First-principles data

| Compound | System | Functional | Remark | Result |
|---|---|---|---|---|
| amorphous Ga2O3 | O atom (bonded to 3 Ga at 1.88 to 1.96 Å), defect-free, quenched sample 7 | LAK on r2SCAN geometries | such values missed their lab check; a learned potential made the glass | quadrupole coupling C_Q of ¹⁷O 4.05 MHz |
| amorphous gallium zinc oxide with an atomic Ga:Zn ratio of 1:5 | Zn atom (bonded to 4 O; 3.46 Å from the defect) at an O vacancy (charge 0; the missing O was bonded to 1 Ga and 3 Zn; nearest metals Zn at 1.4 Å, Zn at 1.8 Å, Zn at 1.9 Å, Ga at 3.0 Å and Zn at 3.4 Å) | DFT-r2SCAN | not checked against measurements; a learned potential made the glass; includes a lasting rearrangement of the glass; with the core hole its sign may differ | initial-state Zn 1s binding-energy shift (relative to its element's mean in the defect-free film) -0.05 eV; initial-state Zn 1s binding-energy shift (relative to the same atom without the defect) -0.09 eV |
| the reaction TiF4* → TiF3* + F* on Al-terminated γ-TiAl(110) precovered with 3.7 CH3CH(CH2)CH3 per nm² | 1.37 nm² cell | RPBE//rev-vdW-DF2 | the surface itself rearranges; may include a further rebuilding of the surface; any barrier to entering the layer is left out | energy of the transition state relative to the gas-phase reactant 0.92 eV |
| Zr2Al2O7 in non-crystalline form | reaction Zr-O + NH3 → Zr-NH2 + H-O of one molecule with one Zr-O bond, lowest found in a search over such bonds | rev-vdW-DF2 on r2SCAN+rVV10 geometries | the same calculation in r2SCAN+rVV10 missed its lab check on reaction energies; a learned potential made the glass; the search is unsure in glasses with a metal; the attacked bond doesn't fully break | reaction energy (from the free gas and the empty glass, negative if favourable) 0.78 eV |